Computed values

formula, symmetry, system, theory, remark, result
vanadium ditelluride (VTe2), No. 160, "2D form, 4L", r2SCAN+rVV10, doubtful, electron affinity χ 5.07 eV
Cs2Ba3Cu2Sb2S10, No. 2, "Ge(Sb) defect, sublattice concentration 1/4", r2SCAN+D3(BJ)-ATM, -, net spin magnetisation per cell 1 Bohr magnetons; maximum site-projected spin moment 0.143 Bohr magnetons
NiTi (010), No. 62, 6.1 Å thick film, r2SCAN+rVV10, -, electronic density of states near the Fermi level (within about 0.2 eV) 1.194 states/eV per atom
antifluorite lithium oxide, -, "Si(O) defect, sublattice concentration 1/16", SCAN, -, net spin magnetisation per cell 2 Bohr magnetons; maximum site-projected spin moment 0.506 Bohr magnetons